amorphous SiO$_2$ with 4.1×10¹⁴ OH/cm², reaction EtSH → SEt* + H* (by S-H scission, opening one of the surface's Si-O bonds; EtSH = ethanethiol), lateral cell area: 1.45 nm² by HSE06-D3(BJ)//r2SCAN+rVV10 (remark: r2SCAN+rVV10 missed its lab check on barriers; a lower path may exist; one patch of a glass that a learned potential made; the slab has a lower form) => activation barrier (from the adsorbed state) 1.85 eV, transition-state energy (relative to the separated reactants) 0.95 eV
Si(110) with a monolayer of H (one on each outermost Si atom), etch step (*Si)(*SiH)SiF2 + HF(g) → (*Si)SiF3 + *SiH2 (HF breaking the Si-Si chain bond; once the site has reacted with 1 HF), periodic slab with a lateral area of 1.25 nm² by HSE06-D3(BJ)//r2SCAN+rVV10 with a ωB97M-V cluster correction (remark: r2SCAN+rVV10 missed its lab check on barriers) => activation barrier (from the adsorbed state) 1.47 eV, transition-state energy (relative to the separated reactants) 1.23 eV, reverse barrier 1.93 eV